First-principles data

Sr3CaPd4Cu2Ge6 (Cm) / DFT-r2SCAN / mean distance from Ca to its 14 nearest neighbours: 3.285 Å / mean distance from Sr to its 14 nearest neighbours: 3.328 Å
FeAlGe (I4mm), Sn substituting for Ge, 1 in 9 / PBEsol+DMFT / largest lasting moment of a d shell in the paramagnet: 0.764 μB / largest instantaneous moment of a d shell: 1.786 μB
Sc2IrAg (Fm-3m), (110) surface, 9.3 Å film / DFT-PBEsol / surface energy: 1.39 J/m²
Ta2Pt (I4/mcm), (101) surface, 12.0 Å film / DFT (LDA) / work function: 4.33 eV
TaIr4Al5 (P4/mmm) / DFT-r2SCAN / lattice constant a: 2.955 Å / lattice constant c: 16.06 Å / density: 12.84 g/cm³ / mean distance to the nearest neighbour: 2.608 Å / shortest distance between two atoms: 2.577 Å
chromium diarsenide (CrAs2) (C2/m) / PBEsol+DMFT / largest lasting moment of a d shell in the paramagnet: 0.357 μB / largest instantaneous moment of a d shell: 1.971 μB / mass enhancement of the quasiparticles: 1.326
In2Al3P3As2 (Imm2) / MACE-MPA-0 (machine-learned potential) / volume: 23.9 Å³ per atom
Ru2ZnAl3 (P4/mmm), Ag substituting for Zn, 1 in 4 / DFT-PBEsol / substitution energy: 0.15 eV
AlB2-type scandium diboride (P6/mmm), Se_{B} center, 1 in 16 / DFT-r2SCAN / lattice constant a: 3.180 Å / lattice constant c: 3.591 Å / mean distance from the doped site to its 3 nearest neighbours: 2.068 Å / change in volume per atom: 4.287 %
Zn2Sn2AsP2Sb (P1) / SevenNet-0 (machine-learned potential) / volume: 25.9 Å³ per atom
HfTi3Ga2 (Pmc21) / PET-OMAD-S (machine-learned potential) / formation energy: -0.37 eV per atom
URuGa5 (P4/mmm) / DFT-PBEsol (remark: not the ground state) / density of states within about 0.4 eV of the Fermi level: 0.950 states/eV per atom / spin polarisation near the Fermi level: 22.96 % / largest spin moment on one atom: 1.350 μB
NbAuAl (P6_3/mmc) / DFT-r2SCAN / lattice constant a: 4.434 Å / lattice constant c: 5.877 Å
monazite-type lanthanum vanadate, S_{O} center (site 2 of 4), 1 in 16 / DFT-HSE06 / lattice constant a: 6.787 Å / lattice constant b: 7.544 Å / lattice constant c: 8.377 Å / mean distance from the doped site to its nearest neighbour: 2.098 Å / change in volume per atom: 4.281 %
Ti4Fe (I4/m), (100) surface, 14.1 Å film / DFT (LDA) / work function: 3.70 eV
monoclinic double perovskite Sr2InNbO6, Ge_{Nb} center, 1 in 4 / DFT-PBEsol / net spin moment of the cell: 1 μB / largest spin moment on one atom: 0.149 μB